Computed values

| crystal | case | method | remark | result |
|---|---|---|---|---|
| pristine W(110) | reaction C11H26NSi* + H2O → C11H27NSi + OH* at a full inhibitor layer of (dimethylamino)dimethyl(octyl)silane (bound by SiMe2(nOct)(NMe2) → SiC11H26N* + CH3*; 1.3 per nm²), 1.48 nm² surface unit cell, gas-phase pressure of 10 Pa | transition-state theory on optB88-vdW//r2SCAN+rVV10 | r2SCAN+rVV10 missed its lab check on layers' densities and losses; crowded by its periodic images; the products lie above the transition state; with estimated vibrations | Arrhenius activation energy Ea with the adsorbed state as initial state, T = 250 °C 0.36 eV; log10 of the surface reaction rate constant relative to the adsorbed state, k in s⁻¹, T = 250 °C 9.6; log10 of the probability of reaction per gas-surface collision at 250 °C -10.6 |
| pristine Cu(111) | reaction [C6H6N]* + TiBr4 → Br* + [C6H6N]TiBr3 at a full inhibitor layer of aniline (bound by aniline → C6H6N* + ½ H2; 5.4 per nm²), less one molecule per cell,, 1.48 nm² surface unit cell, gas-phase pressure of 10 Pa | transition-state theory on r2SCAN+rVV10 | not checked against measurements; a lower path may exist; from a constrained structure, not a true saddle; the top may be a constrained point on the way into the layer; with estimated vibrations | Arrhenius activation energy Ea with the adsorbed state as initial state, T = 400 °C 1.29 eV; base-10 logarithm of the Arrhenius A factor for reaction from the adsorbed precursor state in s⁻¹ at 400 °C 12.7; log10 of the surface reaction rate constant relative to the adsorbed state, k in s⁻¹, T = 400 °C 3.1; log10 of the probability of reaction per gas-surface collision at 400 °C -11.6 |
| Mo(110), with half a layer of O in threefold hollows (2×1) | reaction [C6H6N]* + MoO2Cl2 → Cl* + [C6H6N]MoO2Cl at a full inhibitor layer of aniline (bound by aniline → C6H6N* + ½ H2; 3.9 per nm²), 1.82 nm² cell, gas at 10 Pa | transition-state theory on rev-vdW-DF2//r2SCAN+rVV10 | not checked against measurements; from a constrained structure, not a true saddle; with estimated vibrations | Arrhenius activation energy Ea with the adsorbed state as initial state, T = 400 °C 1.55 eV; log10 of the surface reaction rate constant relative to the adsorbed state, k in s⁻¹, T = 400 °C -0.6; log10(k_−1/s⁻¹) for the reverse step at 400 °C 2.9; log10 of the probability of reaction per gas-surface collision at 400 °C -14.7 |
| amorphous HfO2 with 6.7 OH per nm² | reaction O-H* + ZrCp(NMe2)3 → O-Zr(C5H5)(NMe2)2* + HNMe2 (ZrCp(NMe2)3 = (cyclopentadienyl)tris(dimethylamido)zirconium) at a full inhibitor layer of aniline (bound by aniline + OH* → C6H6N* + H2O; 4.2 per nm²), 1.19 nm² cell, gas at 10 Pa | transition-state theory on HSE06-D3(BJ)//r2SCAN+rVV10 | not checked against measurements; a surface atom is drawn up, over an unknown barrier; from a constrained structure, not a true saddle; one patch of a glass that a learned potential made; with estimated vibrations | Arrhenius activation energy Ea with the adsorbed state as initial state, T = 250 °C 2.33 eV; log10 of the surface reaction rate constant relative to the adsorbed state, k in s⁻¹, T = 250 °C -12.7; log10(k_−1/s⁻¹) for the reverse step at 250 °C 10.7; log10 of the probability of reaction per gas-surface collision at 250 °C -25.1 |
| bare (100) face of TiN | reaction Ru(tmm)(CO)3 → Ru(tmm)(CO)2* + CO* (Ru(tmm)(CO)3 = tricarbonyl(trimethylenemethane)ruthenium) at a full inhibitor layer of methanesulfonic acid (bound by MeSO3H → CH3SO3* + ½ H2; 5.6 per nm²), less one molecule per cell,, 1.78 nm² surface unit cell, gas-phase pressure of 10 Pa | transition-state theory on optB88-vdW//r2SCAN+rVV10 | not checked against measurements; its electronic state is in doubt; with estimated vibrations | Arrhenius activation energy Ea with the adsorbed state as initial state, T = 250 °C 1.75 eV; log10 of the surface reaction rate constant relative to the adsorbed state, k in s⁻¹, T = 250 °C -5.5; log10(k_−1/s⁻¹) for the reverse step at 250 °C 2.9; log10 of the forward rate per site in s⁻¹ at 250 °C, ignoring the reverse reaction -10.7 |
| amorphous Al2O3 with 7.2 OH/nm² | reaction C8H11O2Si* + H2 → C8H12O2Si + H* at a full inhibitor layer of trimethoxy(phenyl)silane (bound by SiPh(OMe)3 + H* → SiC8H11O2* + CH4O; 1.8 per nm²), 1.11 nm² surface unit cell, gas-phase pressure of 10 Pa | transition-state theory on r2SCAN+rVV10 | this method missed its lab check on layers' densities and losses; a higher saddle may lie on the way; one patch of a glass that a learned potential made; the slab has a lower form | Arrhenius activation energy Ea with the adsorbed state as initial state, T = 250 °C 1.99 eV; base-10 logarithm of the Arrhenius A factor for reaction from the adsorbed precursor state in s⁻¹ at 250 °C 10.6; log10 of the surface reaction rate constant relative to the adsorbed state, k in s⁻¹, T = 250 °C -8.6; log10 of the probability of reaction per gas-surface collision at 250 °C -22.3 |
| pristine Ru(0001) | reaction HfCl4 → HfCl3* + Cl* at a full inhibitor layer of isopropanol (bound by iPrOH → C3H7O* + ½ H2; 3.8 per nm²), 1.57 nm² surface unit cell, gas-phase pressure of 10 Pa | transition-state theory on r2SCAN+rVV10 | not checked against measurements; from a constrained structure, not a true saddle; the inhibitors move aside, over an unknown barrier; the top may be a constrained point on the way into the layer; with estimated vibrations | Arrhenius activation energy Ea with the adsorbed state as initial state, T = 250 °C 0.22 eV; base-10 logarithm of the Arrhenius A factor for reaction from the adsorbed precursor state in s⁻¹ at 250 °C 12.4 |
| amorphous Si3N4 with 4.3 NH2 and 4.3 NH per nm², carrying the product of N-H* + CoCp2 → N-Co(C5H5)* + CpH | reaction Co(C5H5)* + H2 → CoH* + CpH, 1.16 nm² surface unit cell, gas-phase pressure of 10 Pa | transition-state theory on HSE06-D3(BJ)//r2SCAN+rVV10 | not checked against measurements; a bond of the adsorbed molecule is much longer than in the gas; includes a rearrangement of the surface; its edge-sharing tetrahedra may be unusually reactive; one patch of a glass that a learned potential made; the precursor's own reaction is doubtful; the reference surface relaxed to a lower form; the slab has a lower form | Arrhenius activation energy Ea with the adsorbed state as initial state, T = 250 °C 0.87 eV; log10 of the surface reaction rate constant relative to the adsorbed state, k in s⁻¹, T = 250 °C 4.9 |
| amorphous SiO2 with 4.1 OH per nm² | reaction O-H* + TiI4 → O-TiI3* + HI at a full inhibitor layer of (dimethylamino)trimethylsilane (bound by SiMe3(NMe2) + H* → SiC3H9* + C2H7N; 2.8 per nm²), 1.45 nm² cell, gas at 10 Pa | transition-state theory on rev-vdW-DF2//r2SCAN+rVV10 | not checked against measurements; one patch of a glass that a learned potential made; the slab has a lower form; with estimated vibrations | Arrhenius activation energy Ea with the adsorbed state as initial state, T = 400 °C 2.47 eV; log10 of the surface reaction rate constant relative to the adsorbed state, k in s⁻¹, T = 400 °C -6.8; log10(k_−1/s⁻¹) for the reverse step at 400 °C 7.3; log10 of the probability of reaction per gas-surface collision at 400 °C -22.1 |
| Si(100)-(2×1) surface with one NH2 and one H per dimer and all NH2 groups aligned on one side of the row | reaction N-H* + MoOCl4 → N-MoOCl3* + HCl, 1.18 nm² surface unit cell, gas-phase pressure of 10 Pa | transition-state theory on HSE06-D3(BJ)//r2SCAN+rVV10 | r2SCAN+rVV10 missed its lab check on sticking probabilities; an electron probably moves on adsorption; the path was followed in a higher electronic state | Arrhenius activation energy Ea with the adsorbed state as initial state, T = 250 °C 0.80 eV; log10 of the surface reaction rate constant relative to the adsorbed state, k in s⁻¹, T = 250 °C 3.7 |
| amorphous WO3 with 4.1 OH per nm² (a model of tungsten's native oxide) | reaction C6H11O* + H2O → C6H12O + OH* at a full inhibitor layer of 3-hexyne (bound by hexyne + H* → C6H11*; 2.7 per nm²), 1.46 nm² cell, gas at 10 Pa | transition-state theory on rev-vdW-DF2//r2SCAN+rVV10 | r2SCAN+rVV10 missed its lab check on layers' densities and losses; one patch of a glass that a learned potential made | Arrhenius activation energy Ea with the adsorbed state as initial state, T = 250 °C 1.43 eV; log10 of the surface reaction rate constant relative to the adsorbed state, k in s⁻¹, T = 250 °C -2.7; log10(k_−1/s⁻¹) for the reverse step at 250 °C 2.5; log10 of the probability of reaction per gas-surface collision at 250 °C -15.4 |
| amorphous MoO3 with 4.1 OH per nm² (a model of molybdenum's native oxide), carrying the product of Ru(cymene)(chd) → Ru(cymene)* + chd | reaction Ru(cymene)* + H2 → Ru(H2)* + cymene, 1.46 nm² surface unit cell, gas-phase pressure of 10 Pa | transition-state theory on HSE06-D3(BJ)//r2SCAN+rVV10 | not checked against measurements; a lower path may exist; from a constrained structure, not a true saddle; includes a rearrangement of the surface; one patch of a glass that a learned potential made; the precursor's own reaction is doubtful; with estimated vibrations | Arrhenius activation energy Ea with the adsorbed state as initial state, T = 250 °C 1.39 eV; log10 of the surface reaction rate constant relative to the adsorbed state, k in s⁻¹, T = 250 °C 0.9 |
| hydroxylated monoclinic ZrO2(-111), with 4.5 bridging OH per nm², carrying the product of Ru(C6H6)(chd) → Ru(C6H6)* + chd | reaction Ru(C6H6)* + H2 → RuH(C6H6·H)*, 1.33 nm² surface unit cell, gas-phase pressure of 10 Pa | transition-state theory on HSE06-D3(BJ)//r2SCAN+rVV10 | not checked against measurements; a lower path may exist; with estimated vibrations | Arrhenius activation energy Ea with the adsorbed state as initial state, T = 250 °C 0.41 eV; log10 of the surface reaction rate constant relative to the adsorbed state, k in s⁻¹, T = 250 °C 7.9; log10 of the forward rate per site in s⁻¹ at 250 °C, ignoring the reverse reaction -0.1 |
| amorphous RuO2 film on Ru(0001) bearing 3.8 OH/nm² (model of the native oxide on Ru) | reaction [C4H9S]* + HfCl4 → Cl* + [C4H9S]HfCl3 at a full inhibitor layer of butanethiol (bound by BuSH + OH* → C4H9S* + H2O; 3.8 per nm²), 1.57 nm² surface unit cell, gas-phase pressure of 10 Pa | transition-state theory on optB88-vdW//r2SCAN+rVV10 | not checked against measurements; from a constrained structure, not a true saddle; its electronic state is in doubt; one patch of a glass that a learned potential made; with estimated vibrations | Arrhenius activation energy Ea with the adsorbed state as initial state, T = 250 °C 1.22 eV; log10 of the surface reaction rate constant relative to the adsorbed state, k in s⁻¹, T = 250 °C 1.4; log10 of the probability of reaction per gas-surface collision at 250 °C -12.0 |